DFT results

- model native oxide of Mo: a-MoO3, 4.1 OH nm⁻², reaction O-H* + Hf(NMe2)4 → O-Hf(NMe2)3* + HNMe2 (Hf(NMe2)4 = tetrakis(dimethylamido)hafnium) at a full inhibitor layer of (dimethylamino)trimethylsilane (bound by SiMe3(NMe2) + H* → SiC3H9* + C2H7N; 2.7 per nm²), less one molecule per cell,, 1.46 nm² cell, gas at 10 Pa: transition-state theory on rev-vdW-DF2//r2SCAN+rVV10 (remark: not checked against measurements; from a constrained structure, not a true saddle; its electronic state is in doubt; one patch of a glass that a learned potential made; the true top may be higher; with estimated vibrations) Arrhenius activation energy of the reaction from the adsorbed state at 250 °C 0.77 eV, log10(k/s⁻¹) from the adsorbed state at 250 °C 5.2, log10 k_r (reverse reaction, k_r in s⁻¹) at 250 °C 3.9, log10 of the reaction probability per surface collision at 250 °C -4.8
- Si(001)-(2×1) slab with the remaining surface sites passivated by hydrogen, band of the antisymmetric deformation of GeH3 bonded to Ge (2 modes per cell) at the reacting site after the step GeH4(g) → GeH3* + H* (at the two atoms of one dimer (bare Ge and bare Ge)), 2.4 nm² cell: r2SCAN+rVV10 (remark: the product may have lower forms) intensity-weighted band centre (harmonic) 876 cm^-1, harmonic vibrational frequency upon H-to-D isotopic substitution 623 cm^-1
- a-In–Ga–Zn–O with cation ratio In:Ga:Zn = 1:1:4, Zn atom (bonded to 4 O; 2.53 Å from the defect) at interstitial H (charge -1; as a hydroxyl; nearest metals Zn at 2.5 Å, Zn at 2.5 Å, Zn at 2.5 Å, Zn at 2.6 Å and Zn at 3.1 Å): HSE06 on r2SCAN geometries (remark: such values missed their lab check; a learned potential made the glass; metals trap two of the electrons, and in HSE06 such forms are almost never as stable as charge +1) C_Q(⁶⁷Zn) 18.7 MHz
- Ir(111)-(2×2) with 0.25 ML of O in fcc sites, surface Ir atom (bonded to 9 Ir, and to Cl of the adsorbate; 1.2 Å below the adsorbate-free surface's top heavy atom) beside intact adsorbed AlMe2Cl, coverage 0.98 per nm²: r2SCAN+rVV10 (remark: at best metastable, as a reacted form is lower) shortest Ir–Ir bond length 2.72 angstrom, maximum Ir–Ir bond length 2.74 angstrom, length of the Ir-Cl bond to the adsorbed species 2.42 angstrom
- H at the coincidence-site interface joining Mo(001) to TiN(001), one solute atom per 0.79 nm², matched at 8:9 surface cells, rotated by 45°, TiN strained by -0.7% and -0.7%: DFT (r2SCAN) (remark: not checked against measurements; an idealized interface, with no sites tried inside the TiN) min E_seg vs. interstitial solute in bulk Mo (E_seg < 0: segregation favored) -0.74 eV
- amorphous In-Ga-Zn oxide (In:Ga:Zn = 2:1:1), O atom (bonded to 2 In, 1 Ga and 1 Zn; 3.97 Å from the defect) at an O vacancy holding one H (charge -1; as H on metal; the missing O was bonded to 1 In and 2 Ga; nearest metals Ga at 1.9 Å, In at 2.0 Å, Ga at 2.7 Å, Zn at 3.1 Å and Zn at 3.3 Å): LAK on r2SCAN geometries (remark: such values missed their lab check; a learned potential made the glass; it may ionize in a larger cell; metals trap two of the electrons, and in HSE06 such forms are almost never as stable as charge +1) ¹⁷O NMR quadrupolar coupling parameter C_Q 1.73 MHz
- Mo(CO)6 on α-quartz SiO2(0001) with 9.7 geminal silanols per nm², coverage 0.70 per nm², intact: r2SCAN+rVV10 nearest nonbonded approach of adsorbate O to surface Si 3.44 angstrom
- uncovered (111) face of rhodium, C atom (bonded to 3 H and C; 3.4 Å above the adsorbate-free surface's top heavy atom; one of 3 alike) of intact adsorbed Si(OEt)4, coverage 1.01 per nm²: PBEsol ΔSCF on r2SCAN+rVV10 geometries (remark: its lab check passed, but had no case like this; the hole is probably overscreened in this small cell) Fermi-referenced C 1s XPS binding energy calibrated to a single measured peak 284.98 eV
- Ti-doped monoclinic ZrO2 (P21/c) with 12.5% of cation sites substituted, clamped to the polar phase's (111) plane at -2% biaxial strain, in its own lowest orientation, one quasi-random Zr28Ti4O64 cell: r2SCAN+rVV10 (remark: the monoclinic phase is strongly distorted) crystal volume per cation-sublattice site 34.26 Å^3, average biaxial film stress σ_f (compressive negative) -3.0 GPa
- uncovered (0001) face of ruthenium, C atom (bonded to 2 H and 2 C, and to Ru of the surface) of intact adsorbed 3-hexyne, coverage 0.99 per nm²: RPBE ΔSCF on r2SCAN+rVV10 geometries (remark: not checked against measurements) core-level C 1s binding-energy shift (relative to C bonded to 2 H and 2 C in gaseous hexyne, after adding the adsorbate-free surface's work function) -1.50 eV
- Ge dangling bond (back-bonds to two Ge and one Si) near the interface of SiO2 on strain-relaxed Si0.25Ge0.75(001), 0.5 Å into the Si0.25Ge0.75 from interface 2, total charge +1, reaction: Ge-H + H in a bond of the channel → bare Ge + H2: HISS + transition-state theory with a kT/h prefactor (remark: one path at one site in one model; the same calculation in HSE06 missed its lab check) base-10 logarithm of the reverse rate constant (s⁻¹) including zero-point energy at 125 °C 3.0, base-10 logarithm of the reverse rate constant (s⁻¹) including zero-point energy at 400 °C 7.3
- a-Si3N4 with an areal density of 4.3 per nm² for NH2 and 4.3 per nm² for NH, dichlorobis(cyclopentadienyl)hafnium adsorbed, 1.16 nm² cell: transition-state theory on optB88-vdW//r2SCAN+rVV10 (remark: not checked against measurements; one patch of a glass that a learned potential made; the reference surface relaxed to a lower form; the slab has a lower form) Arrhenius activation energy of molecular desorption at 250 °C 0.97 eV, log10 k_des (k_des in s⁻¹) for desorption of the intact molecule at 150 °C 6.2, log10 k_des (k_des in s⁻¹) for desorption of the intact molecule at 250 °C 8.4, log10 k_des (k_des in s⁻¹) for desorption of the intact molecule at 350 °C 9.9, log10 k_des (k_des in s⁻¹) for desorption of the intact molecule at 450 °C 11.0
- polar orthorhombic (Pca21) ZrO2 with Gd on 6.25% of the cation sites and F on 3.12% of the anion sites, stress-free, one quasi-random Zr30Gd2O62F2 cell, single domain, axis 1 the long one and 3 along the polarization as counted from fluorite: DFT (LDA) (remark: not checked against measurements) elastic tensor component C11 382 GPa, elastic tensor component C22 385 GPa, elastic tensor component C33 370 GPa, elastic tensor component C23 135 GPa, elastic tensor component C13 128 GPa, elastic tensor component C12 162 GPa
- one Ne atom on free-standing monolayer 1H-WS2 with one S vacancy in the upper face: rev-vdW-DF2 on r2SCAN+rVV10 geometries (remark: r2SCAN+rVV10 missed its lab check on the few such cases measured) adsorption energy (in its physisorption well on the upper side, negative if bound) -0.061 eV
- N_O in a-Ga2O3, mean over sites: DD-PBE0 (remark: a learned potential made the glass; not checked against measurements, and a related check on crystals missed) trap depth E_c − E_t (1+/1−) 2.12 eV, trap level E_t − E_v (1+/1−) 2.73 eV
- gallium zinc oxide (amorphous, 5 Ga per 1 Zn), O atom (bonded to 3 Ga; 3.44 Å from the defect) at interstitial H (charge +1; as a hydroxyl; nearest metals Ga at 2.5 Å, Ga at 2.5 Å, Zn at 2.6 Å, Zn at 2.9 Å and Ga at 3.1 Å): HSE06 on r2SCAN geometries (remark: such values missed their lab check; a learned potential made the glass) ¹⁷O NMR quadrupolar coupling parameter C_Q 6.14 MHz
- isolated neutral Os–Pb atom pair, lowest electronic state found: scalar-relativistic r2SCAN highest occupied molecular orbital energy at a separation of 0.45 Å -3.66 eV, highest occupied molecular orbital energy at a separation of 0.5 Å -2.29 eV, highest occupied molecular orbital energy at a separation of 0.6 Å -5.06 eV, highest occupied molecular orbital energy at a separation of 0.7 Å -5.36 eV, highest occupied molecular orbital energy at a separation of 0.8 Å -5.47 eV, highest occupied molecular orbital energy at a separation of 0.9 Å -5.68 eV
- H/IrAl(110) (Al–Ir-terminated surface), the most weakly bound atom of an adsorbed layer of 9.8 H atoms/nm² (5 per cell), with the others left on the surface, most stable site: rev-vdW-DF2 H height above the topmost atoms of the clean surface 1.16 angstrom, H–Ir NN distance 1.64 angstrom, distance d(H–H) to the nearest H 2.01 angstrom, distance from H to its nearest H neighbor in the adlayer 2.01 angstrom, net charge on hydrogen (Bader partitioning) -0.19 e
- hydroxylated monoclinic HfO2(001) slab carrying 7.6 bridging OH groups per square nanometer, band of the bend of OH bonded to three Hf (mixed with the bend of OH bonded to two Hf; the higher in wavenumber of 2 such; one mode per cell) at the reacting site after the step O-H* + HfCl4 → O-HfCl3* + HCl, 1.1 nm² cell: r2SCAN+rVV10 (remark: the product may have lower forms) relative weight of the specified vibration in the band 72 %
- hydrolytic Si–N scission mediated by aqueous H3PO4 in a Si(OH)3-NHSiH3 cluster representing silicon nitride, 3 further explicit waters, etchant at 1 mol/L, associative path: r2SCAN-D4/SMD//B3LYP-D4 (remark: this method missed its lab check) Gibbs free energy of the reactant complex relative to the separated reactants at 25 °C 11.3 kJ/mol, free energy of the Si–O bond-forming transition state TS1 relative to the isolated reactants at 25 °C 35.1 kJ/mol, Gibbs free energy at 25 °C of adduct intermediate Int1 referenced to the infinitely separated reactants 21.5 kJ/mol, Gibbs energy ΔG of the 2nd intermediate (addition complex) relative to the infinitely separated reactants at 25 °C 18.9 kJ/mol, Gibbs free energy of TS3 (Si-N bond cleavage) relative to the separated reactants at 25 °C 26.1 kJ/mol, relative Gibbs energy of the post-reaction complex (25 °C, separated reactants as zero) -27.5 kJ/mol
- reaction Ti(CH3CH(CH3)O)4* + H* → Ti(CH3CH(CH3)O)3* + CH3CH(CH3)OH* on Si-terminated C54-TiSi2(111): harmonic transition-state theory on r2SCAN+rVV10//rev-vdW-DF2 (remark: the same calculation in rev-vdW-DF2 missed its lab check on barriers; the saddle is only one stage's, and another may be higher; DFT didn't follow the whole path) log10 of the forward rate constant in s⁻¹ at 200 °C, per site at unit coverages -5.5, log10 of the forward rate constant in s⁻¹ at 300 °C, per site at unit coverages -2.1, log10 of the forward rate constant in s⁻¹ at 400 °C, per site at unit coverages 0.2, log10 of the reverse reaction rate per site in s⁻¹ at unit coverages and 300 °C 3.5
- dissociation of adsorbed AlH2Cl into AlH2* and Cl* on Al-terminated Al3Ta(110): rev-vdW-DF2 TS Al···Cl distance (bond cleavage) 3.29 angstrom, magnitude of the imaginary frequency at the transition state in the rigid-slab approximation 55 cm^-1, net adsorbate charge at the transition state from Bader analysis -1.14 e, zero-point energy correction to the forward activation energy -0.05 eV
- the aqueous conversion of [Fe(C2O4)(OH)(H2O)3] (octahedral, sextet, ligand bound by 2 carboxyl O) to [Fe(C2O4)(OH)(H2O)2] (trigonal bipyramidal, sextet, ligand bound by 2 carboxyl O), balanced by liquid water; ligand, in any protonation state: oxalate: ωB97M-V/SMD//B3LYP-D4 with no outer waters (remark: not checked against measurements) standard Gibbs energy change (ΔG°, 25 °C) 10.0 kJ/mol
- a-In–Ga–Zn–O with cation ratio In:Ga:Zn = 2:3:1, Ga atom (neighbours O at 1.80, 1.83 and 1.86 Å; H at 1.65 Å; nearest metal Ga at 2.89 Å; 1.61 Å from the defect) at an O vacancy holding one H (charge -1; as H on metal; the missing O was bonded to 1 In and 2 Ga; nearest metals Ga at 1.6 Å, Ga at 2.2 Å, In at 2.5 Å, Ga at 2.7 Å and Ga at 3.5 Å): DFT (r2SCAN) (remark: such values missed their lab check; a learned potential made the glass; it may ionize in a larger cell; metals trap two of the electrons, and in HSE06 such forms are almost never as stable as charge +1) quadrupole interaction constant C_Q of the ⁷¹Ga nucleus 14.3 MHz, quadrupolar asymmetry 0.44
- bare Cu(100), reaction aniline → C6H6N* + H* (by C-H scission), 1.01 nm² cell: rev-vdW-DF2//r2SCAN+rVV10 (remark: not checked against measurements) energy of the adsorbed products relative to the separated reactants -0.31 eV
- 4H-silicon carbide, defect pair of the O interstitial and N incorporated on the C sublattice (O_i–N_C), 4H polytype, charge 0, spin 1/2, on the quasi-cubic site of C, about Cs symmetry: PBEsol on HSE06 geometries (remark: this charge is never the stable one) net unpaired spin on all carbon atoms combined 0.28 electrons, net unpaired spin on all nitrogen atoms combined 0.05 electrons, net unpaired spin on all oxygen atoms combined 0.01 electrons, net unpaired spin on all silicon atoms combined 0.66 electrons
- the gas-phase reaction Si(CH3)2(N(CH3)2)2 + Si(OH)2(OSiH3)2 → Si(CH3)2(N(CH3)2)(OSi(OH)(OSiH3)2) + HN(CH3)2, second reactant: a molecular model of a geminal silanol; surface modeled: silica: PBE0-D3(BJ)//ωB97X-D3(BJ) (remark: not checked against measurements) ΔH_rxn at 298 K -76.7 kJ/mol
- bixbyite In2O3 (Ia-3), Hf on In's site, C2-symmetric In site, charge +1, no free-carrier scattering, 1e20 defects/cm³: PBEsol (partly with r2SCAN force constants) + T-matrix and Boltzmann transport (remark: the same calculation in r2SCAN missed its lab check on dopants that give free carriers) lattice thermal conductivity at 300 K with defect scattering from the mass difference only 12.2 W/m-K
- gaseous PdS, name: palladium monosulfide: ωB97M-V//ωB97X-D3(BJ) lowest-energy spin multiplicity 3
- gaseous InEt, name: ethylindium: ωB97X-D3(BJ) distance from central In to ligand C 2.227 angstrom
- self-trapped-hole peroxide state (q = +2) in low-density amorphous InGaZnO4 (ρ = 5.24 g/cm³), on atoms within a few Å of an O site at the top of the valence band, originally bonded to Ga at 1.88 Å, Zn at 1.94 Å, In at 2.01 Å: HISS (remark: a learned potential made the glass; not checked against measurements, and a related check on crystals missed; one site in one model) trap depth E_c − E_t (2+/0) 2.32 eV, trap level E_t − E_v (2+/0) 0.97 eV
- P42/nmc-phase Hf0.5Zr0.5O2 with 6.25% Al and 6.25% Y cation substitution, compensated by vacancies on 3.12% of the O sites, stress-free, one quasi-random Hf14Zr14Al2Y2O62 cell: r2SCAN+rVV10 (remark: not checked against measurements; the tetragonal cell is distorted, and is tetragonal only on average) mean optical dielectric constant 4.70